AgIn3 [P-6m2], (11-20) surface plane, slab thickness = 8.1 Å by SCAN+rVV10 => DOS within ~0.2 eV of E_F 0.425 states/eV per atom
SrRh2Zn [R-3m], (11-20) surface plane, slab thickness = 10.9 Å by r2SCAN => DOS within ~0.2 eV of E_F 0.829 states/eV per atom
Cs2PdAuO4 [Amm2], (010) surface plane, slab thickness = 13.0 Å by BLYP => DOS within ~0.2 eV of E_F 0.748 states/eV per atom
RhPdZnGa, (110) film, about 8 Å thick, with Sn for the outermost Ga by r2SCAN => DOS within ~0.2 eV of E_F 0.282 states/eV per atom
ordered Hf0.5Ti0.5As0.5P0.5 [P-3m1], (11-20) surface plane, slab thickness = 3.6 Å by HSE06 => DOS within ~0.2 eV of E_F 0.343 states/eV per atom
FeGa2Al6 [P-62m] by PBEsol => DOS within ~0.2 eV of E_F 0.295 states/eV per atom, spin polarisation in the vicinity of the Fermi level 8.39 %, Voigt–Reuss–Hill shear modulus 47.65 GPa, aggregate Young's modulus Y (VRH) 121.7 GPa, elastic stiffness coefficient c11 177.2 GPa, elastic stiffness coefficient c12 62.13 GPa
MgY2CoO6 [R-3], (11-20) surface plane, slab thickness = 5.4 Å by PBEsol => DOS within ~0.2 eV of E_F 0.519 states/eV per atom, spin polarisation in the vicinity of the Fermi level -85.67 %, highest spin magnetic moment among all atomic sites 1.895 Bohr magnetons
CaMgGa3 [I-4m2], (100) surface plane, slab thickness = 8.5 Å by AM05 (remark: doubtful) => DOS within ~0.2 eV of E_F 0.380 states/eV per atom